Simulation summary

| compound | space group | method | remark | polycrystalline transverse sound velocity [km s⁻¹] | elastic-constant Debye temperature T_D [K] |
|---|---|---|---|---|---|
| CaLaAlSn | Amm2 | DFT-HSE06 | - | 2.641 | 279.9 |
| YTaBi₂O₈ | Imm2 | DFT-PBEsol | - | 2.800 | 386.7 |
| WNbPt2 | Cmmm | DFT-r2SCAN | - | 2.790 | 369.9 |
| Cr₇Pb | I4/mmm | DFT-PBEsol | doubtful | 3.243 | 457.4 |